DFT results

According to r2SCAN+rVV10, Sr2HfS4 (010) (No. 55) (outermost layer Sr, subsurface S and, on the other side, outermost layer S, subsurface Hf) has a mean surface energy of 0.79 J/m², a filled surface states above valence top of 0.14 eV and a mean tensile surface stress averaged over directions of 0.3 N/m.
At the DFT (r2SCAN) level, L21 Cu2TiAl (111) (outermost layer Ti, subsurface Cu and, on the other side, outermost layer Cu, subsurface Al) shows a mean surface energy of 2.08 J/m² and a mean tensile surface stress averaged over directions of 1.7 N/m.
At the DFT (r2SCAN) level, the (001) surface of Sc4SiS2 (Cmcm) (ending in Sc over S, Sc and S and, on the other side, ending in ScSi over Sc) shows a mean surface energy of 1.39 J/m² and a mean tensile surface stress averaged over directions of 0.4 N/m.
At the DFT (r2SCAN) level, δ′-LiAl3 (100) (No. 221) (outermost layer 2 Al, subsurface LiAl and, on the other side, outermost layer LiAl, subsurface 2 Al) shows a mean surface energy of 1.02 J/m² and a mean tensile surface stress averaged over directions of 1.3 N/m.
At the r2SCAN+rVV10 level, BaIn2As2 (001) (No. 10) (outermost layer In, subsurface As) shows a mean surface energy of 0.58 J/m² and a mean tensile surface stress averaged over directions of 0.1 N/m.
According to r2SCAN+U, Ti9O17 (001) (No. 2) (outermost layer O, subsurface Ti2O) has a mean surface energy of 1.29 J/m² and a mean tensile surface stress averaged over directions of 1.7 N/m.
According to DFT (r2SCAN), Nb2Mn3Ni (10-11) (No. 194) (outermost layer half a plane of Nb, subsurface 2 Mn and, on the other side, outermost layer half a plane of Nb, subsurface NbMn) has a mean surface energy of 2.37 J/m² and a mean tensile surface stress averaged over directions of 0.8 N/m.
According to DFT (r2SCAN), Sr3MnN4 (010) (No. 1) (outermost layer Sr, subsurface Sr and SrN3 and, on the other side, outermost layer Sr, subsurface N and Sr) has a mean surface energy of 0.87 J/m² and a mean tensile surface stress averaged over directions of 1.7 N/m.
According to DFT (r2SCAN), Sc2Rh5P2 (100) (No. 123) (outermost layer Sc2Rh2, subsurface Rh3P2 and, on the other side, outermost layer Rh3P2, subsurface Sc2Rh2) has a mean surface energy of 2.16 J/m² and a mean tensile surface stress averaged over directions of 2.1 N/m.
At the DFT (r2SCAN) level, the (0001) surface of Y2Ni12P7 (P-6) (ending in YNi6P4 over YNi6P3 and, on the other side, ending in YNi6P3 over YNi6P4) shows a mean surface energy of 1.59 J/m² and a mean tensile surface stress averaged over directions of 1.6 N/m.
According to DFT (r2SCAN), PuNi5 (10-10) (No. 191) (outermost layer Ni, subsurface 2 Ni and, on the other side, outermost layer PuNi, subsurface Ni) has a mean surface energy of 2.04 J/m² and a mean tensile surface stress averaged over directions of 1.1 N/m.
At the DFT (r2SCAN) level, SrSc3(BO3)4 (10-11) (No. 155) (outermost layer O, subsurface O and B and, on the other side, outermost layer O, subsurface O and Sc) shows a mean surface energy of 0.70 J/m² and a mean tensile surface stress averaged over directions of 1.3 N/m.